Calculated properties

With r2SCAN+rVV10, we obtain for a surface O atom (bonded to H and 2 Zr, and to Hf of the adsorbate; 0.2 Å above the adsorbate-free surface's top heavy atom) beside the adsorbed product of the step O-HfCl3* + H2O → O-HfCl2(OH)* + HCl (earlier: HfCl4 binds at O-H and loses Cl as HCl) on hydroxylated (001) surface of monoclinic ZrO$_2$ with 7.5 bridging OH groups per nm² (surface coverage 0.93 nm⁻²) (remark: the product may have lower forms) a bond length d(O-H) of 0.97 Å, a min. O-Zr bond distance of 2.23 Å, a max. O-Zr bond distance of 2.46 Å and a bond length between surface O and adsorbate Hf of 2.14 Å.